We ran PBEsol on a random distribution of O on the N sublattice of hafnium mononitride (Fm-3m, no. 225) (concentration 6% on the nitrogen sublattice, 2.9 per 100 sites overall) and found that its density is 14.1 g/cc and its volumetric strain with respect to the ideal crystal with an equal number of sites (error bar of at least 0.5 percentage points) is 0.0 %.
When Gd-doped tetragonal (P42/nmc) Hf0.5Zr0.5O2 with Gd on 6.25% of cation sites and compensating vacancies on 1.56% of O sites (film constrained in plane to the (001) net of the polar phase, biaxially strained by -3%, own lowest-energy orientation, alloy modeled by one Hf15Zr15Gd2O63 SQS) is calculated with r2SCAN+rVV10, the density is 8.500 g/cc and the effective polar vibrational mode frequency is 220 cm-1.
We ran r2SCAN+rVV10 on Al-doped tetragonal (P42/nmc) Hf0.5Zr0.5O2 with Al on 12.5% of cation sites and compensating vacancies on 3.12% of O sites (film constrained in plane to the (001) net of the polar phase, biaxially strained by 0%, own lowest-energy orientation, alloy modeled by one Hf14Zr14Al4O62 SQS) (remark: the tetragonal cell is distorted, and is tetragonal only on average) and found that its density is 7.680 g/cc and its effective polar vibrational mode frequency is 281 cm-1.
We ran PBEsol on rescaled r2SCAN cells on amorphous VN (without spin) (remark: not checked against measurements; a learned potential made the glass) and found that its density is 5.60 g/cc.
When yttrium–cerium co-doped tetragonal HfO2 (P42/nmc), on 12.5% and 6.25% of cation sites respectively, with 3.12% of O sites vacant as compensation (stress-free, Hf26Y4Ce2O62 SQS supercell, one configuration) is calculated with r2SCAN+rVV10 (remark: the tetragonal cell is distorted, and is tetragonal only on average), the density is 9.599 g/cc and the effective polar vibrational mode frequency is 202 cm-1.
When Gd-substituted polar orthorhombic HfO2 with Gd on 6.25% of cation sites and 1.56% of the O sites vacant to compensate it ((001) film, +2% biaxial strain, one Hf30Gd2O63 SQS) is calculated with r2SCAN+rVV10, the density is 10.038 g/cc and the effective polar vibrational mode frequency is 280 cm-1.
We ran PBEsol on randomly located aluminum vacancy defects (V_Al) in AlMo3 (Pm-3n, no. 223) (concentration 48% on the aluminum sublattice, 12.0 per 100 sites overall) and found that its density is 8.94 g/cc and its volumetric strain with respect to the ideal crystal with an equal number of sites (error bar of at least 0.5 percentage points) is -5.2 %.
When Si-substituted HfO2 (monoclinic, P21/c) with a Si cation fraction of 12.5% (stress-free, Hf28Si4O64 SQS supercell, one configuration) is calculated with r2SCAN+rVV10 (remark: the monoclinic phase is strongly distorted), the density is 9.450 g/cc and the effective polar vibrational mode frequency is 319 cm-1.
When wurtzite Al0.67Sc0.33N with Mg on 4.17% of the cation sites and Ti on 4.17% of the cation sites (stress-free, one quasi-random Al28Sc16Ti2Mg2N48 cell) is calculated with r2SCAN+rVV10, the density is 3.401 g/cc, the effective polar phonon frequency (⊥ c) is 606 cm-1 and the effective polar phonon frequency (∥ c) is 478 cm-1.
When cerium-doped tetragonal-phase ZrO2 (P42/nmc), doping level 6.25% of cation sites (film constrained in plane to the (111) net of the polar phase, biaxially strained by 0%, own lowest-energy orientation, alloy modeled by one Zr30Ce2O64 SQS) is calculated with r2SCAN+rVV10, the density is 6.154 g/cc and the effective polar vibrational mode frequency is 211 cm-1.
When Sr-doped tetragonal (P42/nmc) Hf0.5Zr0.5O2 with Sr on 3.12% of cation sites and compensating vacancies on 1.56% of O sites (film constrained in plane to the (001) net of the polar phase, biaxially strained by 0%, own lowest-energy orientation, alloy modeled by one Zr16Hf15SrO63 SQS) is calculated with r2SCAN+rVV10 (remark: the tetragonal cell is distorted, and is tetragonal only on average), the density is 8.027 g/cc and the effective polar vibrational mode frequency is 239 cm-1.
We ran r2SCAN+rVV10 on Nd-doped tetragonal (P42/nmc) ZrO2 with Nd on 6.25% of cation sites and compensating vacancies on 1.56% of O sites (stress-free, Zr30Nd2O63 SQS supercell, one configuration) and found that its density is 6.151 g/cc.